formula & space group & case & observed & functional & remark & result \\
\hline
cubic Hg₃Cu₃P₄ & P-43m, cubic & - & - & DFT-PBEsol & - & average DOS within approximately ±0.2 eV of the Fermi level 0.628 states/eV per atom \\
tetragonal AuO₄I & I-42m, tetragonal & - & - & revPBE+D3(BJ) & - & average DOS within approximately ±0.2 eV of the Fermi level 0.370 states/eV per atom \\
monoclinic W₃Ti₂ & C2/m, monoclinic & - & - & DFT (r2SCAN) & - & average DOS within approximately ±0.2 eV of the Fermi level 1.017 states/eV per atom \\
tetragonal RuNb & P4/mmm, tetragonal & - & - & DFT-PBEsol & - & average DOS within approximately ±0.2 eV of the Fermi level 1.159 states/eV per atom; average v_F 4.659 10⁵ m/s \\
monoclinic Ni₂NbZr & Pm, monoclinic & uniaxial strain ε = -1.2% along [010] & - & DFT-PBEsol & - & average DOS within approximately ±0.2 eV of the Fermi level 1.101 states/eV per atom; average v_F 1.932 10⁵ m/s; elastic strain energy 0.886 meV atom⁻¹; stress along the uniaxial loading direction (positive for tension) -1.424 GPa \\
tetragonal In₄Cu & I4/mmm, tetragonal & - & - & AM05 & - & average DOS within approximately ±0.2 eV of the Fermi level 0.396 states/eV per atom \\
half-Heusler RuTiSb & - & - & - & DFT-PBE & - & average DOS within approximately ±0.2 eV of the Fermi level 1.446 states/eV per atom; average v_F 2.318 10⁵ m/s \\
Zr2Te3 & R-3 & - & - & DFT-PBE & - & average DOS within approximately ±0.2 eV of the Fermi level 0.469 states/eV per atom \\
rhombohedral RuZrPb₂O₆ & R3m, rhombohedral & at the lattice parameters of Pb₂ZrSnO₆ & - & DFT-PBE & - & average DOS within approximately ±0.2 eV of the Fermi level 0.337 states/eV per atom; spin polarization near the Fermi level -99.25 % \\
tetragonal AuHf₂ & I4/mmm, tetragonal & +0.75% biaxial strain parallel to (001) & - & DFT (LDA) & - & average DOS within approximately ±0.2 eV of the Fermi level 0.380 states/eV per atom; average v_F 4.772 10⁵ m/s \\
tetragonal RuO₂ & I4₁/amd, tetragonal & - & - & DFT-PBE & - & average DOS within approximately ±0.2 eV of the Fermi level 0.670 states/eV per atom \\
trigonal GeSi₃C₃Sn & P3m1, trigonal & external pressure of 6 GPa & - & LDA (VWN) & - & average DOS within approximately ±0.2 eV of the Fermi level 0.234 states/eV per atom \\
delta′-NbN & P6₃/mmc, hexagonal & uniaxial strain ε = +2% along [0001] & - & DFT (LDA) & - & average DOS within approximately ±0.2 eV of the Fermi level 0.190 states/eV per atom; average v_F 4.557 10⁵ m/s; elastic strain energy 7.471 meV atom⁻¹; stress along the uniaxial loading direction (positive for tension) 11.95 GPa \\
tetragonal Sn₂InAu & P4mm, tetragonal & +0.5% biaxial strain parallel to (001) & - & DFT-PBEsol & doubtful: the k-mesh, or the interpolation on it, may be too coarse & average DOS within approximately ±0.2 eV of the Fermi level 0.451 states/eV per atom; average v_F 8.080 10⁵ m/s \\
trigonal VAlC₂ & P3m1, trigonal & -1% biaxial strain parallel to (0001) & - & TPSS & - & average DOS within approximately ±0.2 eV of the Fermi level 0.202 states/eV per atom \\
rhombohedral IrRuSi₄ & R-3m, rhombohedral & +1% biaxial strain parallel to (0001) & - & PW91 & - & average DOS within approximately ±0.2 eV of the Fermi level 0.534 states/eV per atom \\
tetragonal Cu₂Sb & P4/nmm, tetragonal & +0.75% biaxial strain parallel to (001) & - & DFT (LDA) & - & average DOS within approximately ±0.2 eV of the Fermi level 0.276 states/eV per atom; elastic strain energy 1.057 meV atom⁻¹; mean in-plane stress σ_∥ (positive = tensile) 1.341 GPa \\
orthorhombic GaSn & Aem2, orthorhombic & - & - & DFT-PBE & - & average DOS within approximately ±0.2 eV of the Fermi level 0.417 states/eV per atom \\
monoclinic Ni₂TiHfSi₄ & Pm, monoclinic & uniaxial strain ε = +2% along [100] & - & DFT-PBEsol & - & average DOS within approximately ±0.2 eV of the Fermi level 0.563 states/eV per atom \\
tetragonal TiSiN & I4₁md, tetragonal & +1.6% biaxial strain parallel to (001) & - & DFT-PBE & - & average DOS within approximately ±0.2 eV of the Fermi level 0.538 states/eV per atom; spin polarization near the Fermi level 12.70 %; maximum site-projected spin moment 0.514 Bohr magnetons; elastic strain energy 3.766 meV atom⁻¹; mean in-plane stress σ_∥ (positive = tensile) 3.710 GPa \\
hexagonal Ru₂C₃ & P6₃/mmc, hexagonal & - & - & DFT-PBEsol & - & average DOS within approximately ±0.2 eV of the Fermi level 0.572 states/eV per atom \\
CaAl2 & P6/mmm & started as P-3m1 & - & rSCAN & - & average DOS within approximately ±0.2 eV of the Fermi level 0.393 states/eV per atom \\
cubic Pb₃Y & Pm-3m, cubic & - & - & DFT-PBEsol & doubtful & average DOS within approximately ±0.2 eV of the Fermi level 0.589 states/eV per atom; average v_F 6.481 10⁵ m/s \\
Cu2CdPbSe4 & P4mm & - & - & DFT (LDA) & - & average DOS within approximately ±0.2 eV of the Fermi level 0.460 states/eV per atom \\
fluorite-type NiSi₂ & - & - & - & DFT (LDA) & - & average DOS within approximately ±0.2 eV of the Fermi level 0.288 states/eV per atom; average v_F 6.646 10⁵ m/s \\
tetragonal Fe₂LiNaAs₂ & P4mm, tetragonal & - & - & WC & - & average DOS within approximately ±0.2 eV of the Fermi level 0.560 states/eV per atom \\
hexagonal MoTaAs₂Cl₂ & P-6m2, hexagonal & - & - & DFT (LDA) & - & average DOS within approximately ±0.2 eV of the Fermi level 0.614 states/eV per atom \\
KYCo2O6 & P4/mmm & - & - & vdW-DF & - & average DOS within approximately ±0.2 eV of the Fermi level 0.649 states/eV per atom; spin polarization near the Fermi level -39.17 %; maximum site-projected spin moment 1.295 Bohr magnetons \\
MoSi2-type CuHf₂ & - & uniaxial strain ε = +2.4% along [001] & - & RPBE & - & average DOS within approximately ±0.2 eV of the Fermi level 0.488 states/eV per atom; average v_F 4.117 10⁵ m/s \\
CoNiIn & P3m1 & +3% biaxial strain in the (0001) plane & - & DFT (LDA) & - & average DOS within approximately ±0.2 eV of the Fermi level 1.226 states/eV per atom; spin polarization near the Fermi level -52.42 %; maximum site-projected spin moment 1.043 Bohr magnetons \\
orthorhombic NbZr₂VSi₄ & Pmmm, orthorhombic & - & - & DFT-PBEsol & - & average DOS within approximately ±0.2 eV of the Fermi level 0.543 states/eV per atom \\
NiAs-type CrSb & - & - & ordered moment = 2.7 μB (hexagonal, for Cr, neutron diffraction) & revTPSS & - & average DOS within approximately ±0.2 eV of the Fermi level 0.527 states/eV per atom; average v_F 4.883 10⁵ m/s; spin polarization near the Fermi level 29.83 %; maximum site-projected spin moment 2.784 Bohr magnetons \\